1. (201) MgZr8 surface (No. 63): DFT-PBEsol surface formation energy 1.82 J/m²
2. ordered ZnSe0.875S0.125 (No. 216), As substituting for Se: r²SCAN, against HSE06's band edges acceptor ionisation energy (EA − EV) 0.76 eV, depth of the defect's deepest level from the nearer band edge 0.76 eV
3. La5As4Te (Immm), (001) surface: r²SCAN+rVV10 surface formation energy 0.92 J/m²
4. (111) Li3Pd surface (No. 225): DFT-r2SCAN WF 2.93 eV